Compound  Symmetry  System  Functional  Remark  Result  measured
SrLa4Pt4  -  (100) film, about 10 Å thick (on the ordered crystal's own axes)  v2-sregTM  -  electron work function 3.07 eV  -
alpha-Cr  -  (311) facet, d_slab = 3.8 Å  PBEsol+SOC  doubtful  electron work function 4.07 eV  Cr (Im-3m): work function = 4.6 eV (clean surface)
Ta₂W₂MoSi₁₀  Fmm2  neutral missing tungsten atom (v(W)) (site 1 of 2), cell size N_atoms = 45  PBEsol  -  average DOS within approximately ±0.4 eV of the Fermi level 0.267 states/eV per atom  -
InAlNSb  P3m1  neutral antisite antimony on the indium sublattice (Sb(In)) (3-fold site), cell size N_atoms = 32  PBEsol  -  average DOS within approximately ±0.4 eV of the Fermi level 0.228 states/eV per atom  -
Cd₄P₇Te  P1  intermediate defect pair  rev-vdW-DF2  -  calculated largest eigenvalue gap in the neighborhood of the Fermi level 0.568 eV; calculated HOMO-LUMO energy gap ΔE_HL 0.568 eV  -
SrAgCu  I-4m2  -  PBEsol  -  E_form -0.11 eV/atom  -
TiTa₂C₂  C2/c  (110) facet, d_slab = 13.3 Å  HSE06  doubtful: it includes the strain energy of another functional's geometry  γ_surf 3.57 J/m2  -
ordered Mg₀.₄Cd₀.₂Zn₀.₄Te  I-4m2  (100) facet, d_slab = 6.7 Å  HSE06  -  calculated minimum direct band gap 2.521 eV  -